DFT results

[r2SCAN] Sc5Bi [Cmmm, No. 65]: site-projected magnetic moment of Bi = -0.05 μ_B
[r2SCAN] SrMgNi8Sn4 [I422, No. 97]: N(EF) with SOC = 0.52 per eV per atom
[r²SCAN+rVV10] Ba2OS [Cmc21]: barium 5p occupation number per atom = 6.0, barium 5p band centre (filled states only, valence band top at zero) = -11.17 eV, oxygen 2p occupation number per atom = 5.4, oxygen 2p band centre (filled states only, valence band top at zero) = -0.83 eV, sulfur 3p occupation number per atom = 5.4, sulfur 3p band centre (filled states only, valence band top at zero) = -0.73 eV
[r²SCAN+rVV10] Hg5S4Cl2 [Cm]: average partial charge on mercury by Bader partitioning = 0.67 e, average partial charge on sulfur by Bader partitioning = -0.56 e, average partial charge on chlorine by Bader partitioning = -0.54 e
[r²SCAN+rVV10] Ba5Bi2AsO [Cmc21]: density of electronic states at εF = 0.25 per eV per atom
[r2SCAN] YIrSi2 [Immm, No. 71]: bulk resistivity times mean free path along the axis where the product is largest = 42.8 ×10⁻¹⁶ Ω m²
[r²SCAN+rVV10] CaAsSe3 [P2_1/c, No. 14]: Vzz at the Ca nucleus = -1.46 ×10²¹ V/m², asymmetry parameter of the electric field gradient at Ca = 0.86, magnitude of e²qQ/h at the Ca site = 1.44 MHz, frequency of the uppermost Ca NQR line = 0.283 MHz, Vzz at the As nucleus = -0.65 ×10²¹ V/m², asymmetry parameter of the electric field gradient at As = 0.99
[r2SCAN] Zr6PtBi [Pm-3, No. 200]: density of electronic states at εF = 0.56 per eV per atom